DFT results

DFT-r2SCAN predicts that CrVN₂ [P6₃/mmc] has a volume of 9 Å³ per atom.